Ge(001) 2×1 surface without co-adsorbates, reaction GaCH3* → Ga* + CH3* (decomposition of an adsorbed fragment; the group's CH3 moves to a surface Ge atom that is two bonds from its site) bridging the two atoms of one dimer (Ge and Ge), surface cell area 2.56 nm²
functional: rev-vdW-DF2//r²SCAN+rVV10
remark: not checked against measurements; the initial surface has a lower form; the surface rearranged as it relaxed
energy change of the reaction: -0.93 eV